First-principles data

## cubic Fr2Te in Fm-3m
r²SCAN+rVV10, under hydrostatic pressure results
bulk modulus under hydrostatic pressure: 12 GPa

## rhombohedral Mg3Rh2H12 in R3
r²SCAN, under hydrostatic pressure results
bulk modulus under hydrostatic pressure: 45 GPa